Formula & Case & Method & Remark & Result \\
\hline
α-cristobalite SiO2(101) with 4.9 single silanols per nm² & reaction O-InMe2* + O → O-InMe(CH2)* + OH (hydrogen abstraction by a radical; following O-H* + InMe3 → O-InMe2* + CH4; the grafted In is bonded to one O and one OH of the surface), 1.63 nm² cell & HSE06-D3(BJ)//r2SCAN+rVV10 & not checked against measurements & activation barrier (from the adsorbed state) 0.17 eV; transition-state energy (relative to the separated reactants) -0.04 eV; reverse barrier (from the adsorbed products) 0.26 eV; overall barrier (largest rise from any state to a later one, desorption included) 0.29 eV \\
Si(111) with one H on each top Si atom & etch step (*Si)2SiF2 + F(g) → (*Si)SiF3 + *Si• (F• breaking the Si-Si back bond; once the site has reacted with 1 HF), 1.15 nm² cell & r2SCAN+rVV10 & this method missed its lab check on barriers; no saddle was found; semilocal DFT tends to lower or remove radicals' barriers; the path was followed in a higher electronic state & activation barrier (from the start of the path) 0.00 eV \\
Ge(100)-(2×1), with one OH and one H on each dimer, and every OH on the same side of the row & reaction O-H* + BCl3 → O-BCl2* + HCl (first ligand exchange), 1.28 nm² cell & ωB97M-V//r2SCAN+rVV10 & r2SCAN+rVV10 missed its lab check on barriers & activation barrier (from the adsorbed state) 0.96 eV; transition-state energy (relative to the separated reactants) -0.61 eV; reverse barrier (from the adsorbed products) 0.55 eV \\
a-HfO$_2$ (6.7 OH/nm²) & reaction O-H* + Hf(NEtMe)4 → O-Hf(NEtMe)3* + HNEtMe (Hf(NEtMe)4 = tetrakis(ethylmethylamido)hafnium) at a full inhibitor layer of bis(dimethylamino)dimethylsilane (bound by SiMe2(NMe2)2 + H* → SiC4H12N* + C2H7N; 1.7 per nm²), less one molecule per cell,, 1.19 nm² cell & optB88-vdW//r2SCAN+rVV10 & not checked against measurements; crowded by its periodic images; one patch of a glass that a learned potential made; other bonds change too & activation barrier (from the adsorbed state) 0.16 eV \\
amorphous MoO$_3$, OH coverage 4.1 nm⁻² (native MoOx model) & reaction C3H9Si* + H2 → C3H10Si + H* at a full inhibitor layer of (dimethylamino)trimethylsilane (bound by SiMe3(NMe2) + H* → SiC3H9* + C2H7N; 2.7 per nm²), 1.46 nm² cell & optB88-vdW//r2SCAN+rVV10 & r2SCAN+rVV10 missed its lab check on layers' densities and losses; one patch of a glass that a learned potential made & activation barrier (from the adsorbed state) 2.40 eV; transition-state energy (relative to the separated reactants) 2.37 eV; reaction energy (from the separated reactants to the adsorbed products) 1.07 eV; reaction energy (from the separated reactants to the separated products) 1.74 eV; reaction energy (from the separated reactants to the separated products, with the surface annealed) 1.29 eV; desorption energy of the gaseous product 0.67 eV \\
vitreous MgAl$_2$O$_4$ & reaction Mg-O + H2O → Mg-OH + H-O of one molecule with one Mg-O bond, at one 2.05 Å bond picked as typical, with the attacked Mg bonded to 5 O, and the leaving O to 3 Al and 1 Mg at angles of 96°, 111° and 114° to the bond & PBE0-D3(BJ) on r2SCAN+rVV10 geometries & barely checked against measurements; a learned potential made the glass; other bonds change too; probably about 0.2 eV too low, to judge by coupled cluster on molecules; the search is unsure in glasses with a metal; includes the molecule's move from another atom, where it may react more easily; next to no barrier is left with zero-point energy; the attacked bond doesn't fully break & activation barrier (from the molecule's lowest state beside the bond) 0.02 eV \\
otherwise H-saturated Si(001)(2×1) containing rebonded SB steps & reaction Si2H6(g) → Si2H5* + H* (dissociative adsorption) at two neighbouring rebonded atoms at a step's foot (bare Ge and bare Ge), 4.73 nm² cell & rev-vdW-DF2//r2SCAN+rVV10 & r2SCAN+rVV10 missed its lab check on barriers & activation barrier (from the adsorbed state) 0.13 eV; transition-state energy (relative to the separated reactants) -0.48 eV; reverse barrier 1.47 eV; overall barrier (largest rise from any state to a later one) 0.13 eV \\
hydroxylated m-ZrO$_2$(001) [7.5 bridging OH nm⁻²] & etch step *Zr + *OH + HF(g) → *Zr-F + H2O(g) (HF turning OH into H2O), 1.07 nm² cell & rev-vdW-DF2//r2SCAN+rVV10 & not checked against measurements & activation barrier (from the adsorbed state) 0.05 eV; transition-state energy (relative to the separated reactants) -0.44 eV; reverse barrier (from the adsorbed products) 0.34 eV \\
clean Mo(110) surface & reaction triazole → C2H3N3* (with its ring open; triazole = 1,2,4-triazole), 1.12 nm² cell & r2SCAN+rVV10 & this method missed its lab check on barriers & activation barrier (from the adsorbed state) 0.38 eV; transition-state energy (relative to the separated reactants) -2.01 eV \\
Cu$_2$O(100) with 5.6 bridging OH/nm² (model of native copper oxide) & reaction O-H* + Ru(EtCp)(NC4H4) → O-Ru(NC4H4)* + EtCpH (Ru(EtCp)(NC4H4) = (ethylcyclopentadienyl)(pyrrolyl)ruthenium), 1.43 nm² cell & optB88-vdW//r2SCAN+rVV10 & r2SCAN+rVV10 missed its lab check on barriers; a lower path may exist & activation barrier (from the adsorbed state) 2.03 eV; transition-state energy (relative to the separated reactants) 0.81 eV \\
β-Si$_3$N$_4$(0001) with 6.0 OH/nm² and 6.0 NH/nm² & reaction OH* + Hacac → acac* + H2O (Hacac = acetylacetone (enol)), 1.50 nm² cell & ωB97M-V//r2SCAN+rVV10 & r2SCAN+rVV10 missed its lab check on barriers; the slab has a lower form & activation barrier (from the adsorbed state) 2.25 eV; transition-state energy (relative to the separated reactants) 1.40 eV \\
otherwise H-terminated 4H-SiC(000$\bar{1}$) & reaction H(g) + CH3* → CH2* + H2(g) (abstraction by a radical) at a surface C atom, a neighbouring C bears H, 0.98 nm² cell & HSE06-D3(BJ)//r2SCAN+rVV10 & r2SCAN+rVV10 missed its lab check on barriers & activation barrier (from the adsorbed state) 0.21 eV; transition-state energy (relative to the separated reactants) 0.17 eV; reverse barrier (from the adsorbed products) 0.49 eV; overall barrier (largest rise from any state to a later one, desorption included) 0.21 eV \\
bare TiN(100) & reaction Hf(NMe2)4 → C8H23HfN4* + H* (by C-H scission, on the surface's metal atoms; Hf(NMe2)4 = tetrakis(dimethylamido)hafnium), 1.16 nm² cell & optB88-vdW//r2SCAN+rVV10 & r2SCAN+rVV10 missed its lab check on barriers; crowded by its periodic images & activation barrier (from the adsorbed state) 1.04 eV; transition-state energy (relative to the separated reactants) -1.77 eV \\
OH-terminated anatase TiO$_2$(001) with 4.7 terminal OH groups per nm² & reaction O-Ti(OiPr)3* + O3 → O-Ti(OiPr)2(OCMe2-OOOH)* (oxidant's insertion; following O-H* + Ti(OiPr)4 → O-Ti(OiPr)3* + iPrOH; the grafted Ti is bonded to one O and one OH of the surface), 1.28 nm² cell & rev-vdW-DF2//r2SCAN+rVV10 & not checked against measurements; one determinant describes ozone poorly & activation barrier (from the adsorbed state) 0.09 eV; transition-state energy (relative to the separated reactants) -0.22 eV; reverse barrier 2.09 eV; overall barrier (largest rise from any state to a later one) 0.09 eV \\
5-fold site on the ScF$_3$(100) surface & ligand transfer F* + BCl3 → Cl* + BFCl2, which hands Cl to a top Sc atom (originally bonded to 5 F), 1.62 nm² cell & r2SCAN+rVV10 & this method missed its lab check on barriers; a higher saddle may lie on the way; a lower path may exist & activation barrier (from the adsorbed state) 0.25 eV; overall barrier (largest rise from any state to a later one, desorption included) 1.30 eV \\
clean W(110) surface & reaction benzotriazole → C6H4N3* + H* (by C-H scission), 1.13 nm² cell & rev-vdW-DF2//r2SCAN+rVV10 & r2SCAN+rVV10 missed its lab check on barriers & activation barrier (from the adsorbed state) 0.67 eV; transition-state energy (relative to the separated reactants) -3.07 eV \\